Calculated properties

1. CoCu2Ni2(110) surface (I4/mmm, tetragonal), 6.9-Å-thick slab: EAM (force field) specific surface energy 1.8 J m⁻²
2. MgPb2SeTe2(110) surface (I4mm, tetragonal), 12.6-Å-thick slab: PBEsol (remark: doubtful: it includes the strain energy of another functional's geometry) specific surface energy 0.3 J m⁻²
3. orthorhombic rhodium germanide(001) surface, 9.7-Å-thick slab: PBE specific surface energy 1.5 J m⁻²
4. WMo (Imma), (010) surface, 8.9 Å film: PBEsol specific surface energy 3.3 J m⁻²
5. As2GeOSi(010) surface (Cc, monoclinic), 9.5-Å-thick slab: PBEsol specific surface energy 0.6 J m⁻²
6. CsCl-type TaW(110) surface, 4.6-Å-thick slab: LDA (remark: doubtful: it includes the strain energy of another functional's geometry) specific surface energy 3.2 J m⁻²
7. beta-silicon nitride(0001) surface (P6_3/m, hexagonal), 7.3-Å-thick slab: PBEsol (remark: doubtful: it includes the strain energy of another functional's geometry) specific surface energy 2.9 J m⁻² [expt.: Si3N4 (phase not stated): mean surface energy 1.8 J/m² (clean powder)]
8. AgIn (P-6m2), (11-20) surface, 8.1 Å film: PET-OMat-S (machine-learned potential) specific surface energy 0.4 J m⁻²
9. CN4Si2(100) surface (Aea2, orthorhombic), 13.8-Å-thick slab: LDA (remark: doubtful: it includes the strain energy of another functional's geometry) specific surface energy 1.4 J m⁻²
10. MgO6Zn5(10-10) surface (P31m, trigonal), 4.9-Å-thick slab: PBEsol specific surface energy 1.1 J m⁻²
11. ordered Sc0.5Ga0.5N(010) surface (Pmmn, orthorhombic), 6.7-Å-thick slab: revTPSS (remark: doubtful: it includes the strain energy of another functional's geometry) specific surface energy 1.1 J m⁻²
12. Sc5AlN6 (C2/m), (100) surface, 4.7 Å film: PBE specific surface energy 2.9 J m⁻²
13. NiAl2 (P-3m1), (11-20) surface, 7.0 Å film: PET-OMat-S (machine-learned potential) specific surface energy 1.4 J m⁻²
14. BrPSbTl(11-20) surface (R3m, rhombohedral), 7.9-Å-thick slab: PBEsol specific surface energy 0.2 J m⁻²
15. Cd2SeTe3Zn2(11-20) surface (R3m, rhombohedral), 8.9-Å-thick slab: SevenNet-l3i5 (machine-learned potential) specific surface energy 0.2 J m⁻²
16. MnZn4Se5 (R3m), (11-20) surface, 4.1 Å film: MACE-MPA-0 (machine-learned potential) specific surface energy 0.3 J m⁻²
17. GeNiTi(010) surface (Pnma, orthorhombic), 5.6-Å-thick slab: PBE (remark: doubtful: it includes the strain energy of another functional's geometry) specific surface energy 2.2 J m⁻²
18. Ga2Zr(010) surface (Cmmm, orthorhombic), 6.5-Å-thick slab: PET-OMat-S (machine-learned potential) specific surface energy 1.2 J m⁻²
19. tetragonal LaC2 (I4/mmm), (110) surface, 13.8 Å film: PBE (remark: doubtful: it includes the strain energy of another functional's geometry) specific surface energy 0.5 J m⁻²
20. LiNb2O5(010) surface (Pmmn, orthorhombic), 18.2-Å-thick slab: PBE (remark: doubtful: it includes the strain energy of another functional's geometry) specific surface energy 0.5 J m⁻²
21. HfNTi(010) surface (Cmmm, orthorhombic), 3.7-Å-thick slab: PBEsol specific surface energy 2.7 J m⁻²
22. CoCu(10-10) surface (P-3m1, trigonal), 6.5-Å-thick slab: PBE (remark: doubtful: it includes the strain energy of another functional's geometry) specific surface energy 2.3 J m⁻²
23. Au4Ti(110) surface (I4/m, tetragonal), 4.6-Å-thick slab: r²SCAN specific surface energy 1.2 J m⁻²
24. C2TaZr(10-10) surface (R-3m, rhombohedral), 4.7-Å-thick slab: MACE-MPA-0 (machine-learned potential) specific surface energy 3.5 J m⁻²